Simulation summary

1. Ta6AlGaP (space group P-6): MACE-MPA-0 (machine-learned potential) bulk modulus K 200 GPa
2. BaHSI (space group #186): GGA-PBEsol bulk modulus K 19 GPa
3. FeMoO4Cl (space group #129): r2SCAN+rVV10 bulk modulus K 42 GPa
4. Ir2RhCu21 (space group #10): PET-OMat-S (machine-learned potential) bulk modulus K 160 GPa
5. Ge2H6O2Se (space group #63): rVV10 bulk modulus K 13 GPa
6. CoAu3Ni3 (space group #44): EAM (force field) bulk modulus K 145 GPa
7. Mo2IrAg2Pt3 (space group Pmm2), on the lattice of Mo2IrCo2Pt3: r2SCAN meta-GGA bulk modulus K 362 GPa
8. Ta3CaN (space group #63): MACE-MPA-0 (machine-learned potential) bulk modulus K 129 GPa
9. Cs2RhF5 (space group #123): SevenNet-0 (machine-learned potential) bulk modulus K 23 GPa
10. SC16 GaAs (space group #205): GGA-PBEsol bulk modulus K 68 GPa; vs lab value: GaAs (F-43m): bulk modulus = 75.3 GPa (298 K, adiabatic)
11. Mg2Al2S3Te2 (space group P-3m1): rev-vdW-DF2 bulk modulus K 36 GPa
12. Ti5Pt (space group #12): GGA-PBEsol bulk modulus K 142 GPa
13. MgCd6S3Se4 (space group #160): PET-OMAD-S (machine-learned potential) bulk modulus K 72 GPa
14. Au8Ge (space group #139): GGA-PBEsol bulk modulus K 157 GPa
15. CsNa2Cl3 (space group #164): r2SCAN meta-GGA bulk modulus K 22 GPa
16. CaLu3Se4 (space group #65), on the lattice of CaLa3Se4: GGA-PBEsol bulk modulus K 25 GPa
17. Na2LuScTe4 (space group #10): r2SCAN meta-GGA bulk modulus K 35 GPa
18. Ba4Ir4Ga2SiGe (space group #107): PET-OMat-S (machine-learned potential) bulk modulus K 49 GPa
19. CaYSeS (space group #99): SevenNet-0 (machine-learned potential) bulk modulus K 66 GPa
20. Pd5Sn (space group C2/m): MACE-MPA-0 (machine-learned potential) bulk modulus K 151 GPa
21. Sc4FeCu3 (space group #47): MACE-MPA-0 (machine-learned potential) bulk modulus K 86 GPa
22. SiC (space group #58): GFN1-xTB (tight binding) bulk modulus K 201 GPa; vs lab value: SiC (phase not stated): bulk modulus = 220 GPa (approximate)
23. ordered La3In0.75Al0.25 (space group #123): GGA-PBEsol bulk modulus K 44 GPa
24. TiMo8 (space group #139): GGA-PBEsol bulk modulus K 259 GPa
25. Mn3FeNi4 (space group #123): PET-OMat-S (machine-learned potential) bulk modulus K 145 GPa
26. CrRuFeGa (space group #216): PET-OMat-S (machine-learned potential) bulk modulus K 193 GPa
27. AsNi2GaO6 (space group R3), on the lattice of SbNi2GaO6: GGA-PBEsol bulk modulus K 137 GPa
28. CrPt (space group #51), on the lattice of VPt: GGA-PBEsol bulk modulus K 223 GPa
29. TiAgGe2 (space group P4/nmm), on the lattice of HfAgGe2: GGA-PBEsol bulk modulus K 86 GPa
30. Cr13CoIr2 (space group #123): r2SCAN meta-GGA (remark: doubtful) bulk modulus K 145 GPa
31. InSbS3 (space group P3m1): MACE-MPA-0+D3(BJ) (machine-learned potential) bulk modulus K 36 GPa
32. Ge2BiSbS6 (space group #8): PET-MAD-S 1.6 (machine-learned potential) bulk modulus K 24 GPa